First-principles data

Calculations on a neutral missing In atom (v(In)) (site 2 of 3) in scandium copper indium oxide ScCu4In3O8 (P2/m) (32 atoms/cell) with r²SCAN yield a mean outward shift of the defect site's first shell of neighbours of 0.195 Å and a largest shift of a host atom of 0.317 Å.
With r²SCAN, we obtain for Zr6RuTe2 (P31m) a density of states within about 0.4 eV of the Fermi level of 0.735 states/eV per atom.
With PBEsol, we obtain for the (10-10) facet of Ag-In compound AgIn (P6/mmm) (8.2 Å thick film) a surface energy of 0.58 J/m².
With HSE06, we obtain for the (110) facet of barium zirconium oxide Ba2Zr3O8 (C2/m) (17.2 Å thick film) a surface energy of 0.83 J/m².